Simulation summary

Compound & Symmetry & System & Functional & Result \\
\hline
Na4CuTl3 & P-4m2 & - & PET-OMAD-S (machine-learned potential) & minimum optical phonon frequency ω_min at the Γ point (imaginary modes negative) 33.26 cm-1 \\
Al₃AgLa & I4mm & - & GGA-PBE & minimum optical phonon frequency ω_min at the Γ point (imaginary modes negative) 88.63 cm-1 \\
GaBSb₂ & P4̄m2 & - & optB88-vdW & minimum optical phonon frequency ω_min at the Γ point (imaginary modes negative) 57.78 cm-1 \\
Mn₂CsP₂ & I4/mmm & - & PET-OMat-S (machine-learned potential) & minimum optical phonon frequency ω_min at the Γ point (imaginary modes negative) 65.18 cm-1 \\
Bi3Sb & R3m & +1.5% biaxial strain in the (0001) plane, other dimensions held & PET-OMAD-S (machine-learned potential) & minimum optical phonon frequency ω_min at the Γ point (imaginary modes negative) 44.88 cm-1 \\
ZnGeN2 & R3m & +0.75% shear strain between [11-20] and [1-100] & SevenNet-l3i5 (machine-learned potential) & minimum optical phonon frequency ω_min at the Γ point (imaginary modes negative) 121.0 cm-1 \\
orthorhombic calcium dibromide & - & ε_biax = +2.4% in the (100) plane, all other strains zero & MACE-MPA-0 (machine-learned potential) & minimum optical phonon frequency ω_min at the Γ point (imaginary modes negative) 24.11 cm-1 \\
SnZn3S4 & P4/mmm & - & PET-OMat-S (machine-learned potential) & minimum optical phonon frequency ω_min at the Γ point (imaginary modes negative) -120.3 cm-1 \\
GaTlPAs & Pmm2 & - & AM05 & minimum optical phonon frequency ω_min at the Γ point (imaginary modes negative) 49.71 cm-1 \\
h-boron nitride & - & - & rev-vdW-DF2 & minimum optical phonon frequency ω_min at the Γ point (imaginary modes negative) 36.11 cm-1 \\
hcp elemental ruthenium & - & (0001) plane strained biaxially by +0.5% & GFN1-xTB (tight binding) & minimum optical phonon frequency ω_min at the Γ point (imaginary modes negative) 157.0 cm-1 \\
MoNb & Cmmm & shear strain of +2.25% between the [010] and [100] directions & PET-OMAD-S (machine-learned potential) & minimum optical phonon frequency ω_min at the Γ point (imaginary modes negative) 176.2 cm-1 \\
trilithium vanadate & Pmn2₁ & - & r²SCAN & minimum optical phonon frequency ω_min at the Γ point (imaginary modes negative) 145.1 cm-1; average high-frequency dielectric constant 3.063; direction-averaged n(0) 1.750 \\
potassium bismuth disulfide & R3̄m & - & GGA-PBE & minimum optical phonon frequency ω_min at the Γ point (imaginary modes negative) 64.12 cm-1; average high-frequency dielectric constant 7.498; direction-averaged n(0) 2.738 \\
ordered chalcopyrite zinc tin diphosphide & - & - & MACE-MPA-0 (machine-learned potential) & minimum optical phonon frequency ω_min at the Γ point (imaginary modes negative) 92.01 cm-1 \\
LaZnPO & P4/nmm & +1% biaxial strain in the (100) plane, other dimensions held & PET-OMAD-S (machine-learned potential) & minimum optical phonon frequency ω_min at the Γ point (imaginary modes negative) 34.26 cm-1 \\
Pd₅Sr & P6/mmm & - & GGA-PBE & minimum optical phonon frequency ω_min at the Γ point (imaginary modes negative) 59.33 cm-1 \\
cubic barium zirconium oxide & - & (110) plane strained biaxially by -1.2% & GGA-PBE & minimum optical phonon frequency ω_min at the Γ point (imaginary modes negative) 89.14 cm-1 \\
InScN₂ & R3̄m & - & GGA-PBE & minimum optical phonon frequency ω_min at the Γ point (imaginary modes negative) 123.8 cm-1; average high-frequency dielectric constant 9.253 \\
ZrMoS₄ & Cmmm & - & PET-OMat-S (machine-learned potential) & minimum optical phonon frequency ω_min at the Γ point (imaginary modes negative) 47.45 cm-1 \\
Sn₄CuAu₃ & P2/m & - & PET-OMat-S (machine-learned potential) & minimum optical phonon frequency ω_min at the Γ point (imaginary modes negative) 31.69 cm-1 \\
Ge₃C & P6̄m2 & - & GGA-PBE & minimum optical phonon frequency ω_min at the Γ point (imaginary modes negative) 50.57 cm-1 \\
In₂PAs & P4̄m2 & shear strain of +4.5% between the [001] and [100] directions & GGA-PBEsol & minimum optical phonon frequency ω_min at the Γ point (imaginary modes negative) 55.57 cm-1 \\
cubic aluminium trifluoride & - & initial space group: Pm-3m & GGA-PBE & minimum optical phonon frequency ω_min at the Γ point (imaginary modes negative) 212.6 cm-1; average high-frequency dielectric constant 1.901 \\